{"formula": "amorphous Hf59Al41 oxynitride with 46% N", "xc": "r2SCAN+rVV10", "remark": "a learned potential made the glass", "mean Born charge (Al) [e]": 2.86, "mean Born charge (Hf) [e]": 4.68, "mean Born charge (N) [e]": -2.97, "mean Born charge (O) [e]": -2.45}
{"formula": "amorphous In61Si28Sn11 oxide", "xc": "r2SCAN+rVV10", "remark": "a learned potential made the glass", "mean Born charge (In) [e]": 3.25, "mean Born charge (O) [e]": -1.97, "mean Born charge (Si) [e]": 3.27, "mean Born charge (Sn) [e]": 3.90}
{"formula": "a-Ge–Te–Se (49 at.% Ge, 11 at.% Te and 40 at.% Se)", "xc": "r2SCAN+rVV10", "remark": "a learned potential made the glass", "mean Born charge (Ge) [e]": 2.17, "mean Born charge (Se) [e]": -2.14, "mean Born charge (Te) [e]": -1.87}
{"formula": "a-Ga0.42Ge0.3W0.2In0.08Ox", "xc": "r2SCAN+rVV10", "remark": "a learned potential made the glass", "mean Born charge (Ga) [e]": 3.09, "mean Born charge (Ge) [e]": 3.38, "mean Born charge (In) [e]": 3.34, "mean Born charge (O) [e]": -1.79, "mean Born charge (W) [e]": 4.63}
{"formula": "a-Si0.68Ca0.26Mg0.06Ox", "xc": "r2SCAN+rVV10", "remark": "a learned potential made the glass", "mean Born charge (Ca) [e]": 2.32, "mean Born charge (Mg) [e]": 1.98, "mean Born charge (O) [e]": -1.70, "mean Born charge (Si) [e]": 3.13}
{"formula": "amorphous titanium silicon oxide (Si/(Ti+Si) = 0.12)", "xc": "r2SCAN+rVV10", "remark": "a learned potential made the glass", "mean Born charge (O) [e]": -2.53, "mean Born charge (Si) [e]": 4.19, "mean Born charge (Ti) [e]": 5.18}
{"formula": "a-Zr-Hf-O (cation ratio Zr:Hf = 53:47)", "xc": "r2SCAN+rVV10", "remark": "a learned potential made the glass", "mean Born charge (Hf) [e]": 5.04, "mean Born charge (O) [e]": -2.54, "mean Born charge (Zr) [e]": 5.13}
{"formula": "amorphous indium tin gallium oxide (In0.54Sn0.32Ga0.14O1.66)", "xc": "r2SCAN+rVV10", "remark": "a learned potential made the glass", "mean Born charge (Ga) [e]": 3.00, "mean Born charge (In) [e]": 3.32, "mean Born charge (O) [e]": -2.12, "mean Born charge (Sn) [e]": 4.03}